When triclinic zinc chromium tantalum oxide Zn2CrTa2O8 [No. 2] is calculated with r2SCAN+U, the electron occupation of the 3d subshell per zinc atom is 9.9, the band center ε_3d − E_VBM of occupied Zn states is -7.08 eV, the electron occupation of the 3d subshell per chromium atom is 4.3, the band center ε_3d − E_VBM of occupied Cr states is -1.90 eV, the electron occupation of the 5d subshell per tantalum atom is 2.4 and the band center ε_5d − E_VBM of occupied Ta states is -6.48 eV. When K2NaCoH6 [Fm-3m] is calculated with r2SCAN, the average electron effective mass is 0.73 m_0. We ran r2SCAN on the 193Ir Mössbauer resonance in rhombohedral Sc-Mg-Ir-Zn compound Sc4MgIr2Zn [No. 166] and found that its isomer shift at Ir nuclei with respect to a metallic Ir absorber is 1.73 mm/s. We ran r2SCAN+rVV10 on orthorhombic lanthanum zinc phosphide La2ZnP [No. 63] and found that its modulus of rigidity (G) is 26.9 GPa, its elastic modulus is 70.1 GPa, its Poisson's ratio is 0.30, its crystallographic density Dx is 5.54 g/cm3, its hydrostatic bulk modulus is 58.8 GPa and its universal anisotropy index A^U is 0.68. When Pd2AgCd3 [P4/mmm] is calculated with r2SCAN, the unscreened Drude ħω_p is 7.42 eV, the lowest unscreened intraband plasma energy over electric-field directions is 6.93 eV, the LSPR quality factor −ε′/ε″ (λ = 633 nm) is 1.8, the solar absorptance αs (opaque) is 24 %, the luminous transmittance of a 10 nm thick film is 49 % and the spectral width of the hyperbolic regime is 0.00 eV. When Ca2CdP2 [Cmc21] is calculated with r2SCAN, the second-order elastic constant C44 is 33.0 GPa, the second-order elastic constant C55 is 41.1 GPa and the second-order elastic constant C66 is 39.2 GPa. When tetragonal Ir-In-Al compound Ir3InAl2 [No. 123] is calculated with r2SCAN, the average interband dielectric loss factor ε″ over the 800–2500 nm band is 21. We ran r2SCAN on orthorhombic copper tin fluoride Cu3SnF8 [No. 21] and found that its formation enthalpy is -1.89 eV atom⁻¹.